Simulation summary

compound & symmetry & case & functional & remark & surface energy [J m⁻²] \\
\hline
WTiO$_4$ & Imm2 & (100) slab, 4.0 Å film & revPBE & doubtful: it includes the strain energy of another functional's geometry & 0.43 \\
scheelite ThGeO$_4$ & - & (001) slab, 11.5 Å film & DFT-LDA & doubtful: it includes the strain energy of another functional's geometry & 1.22 \\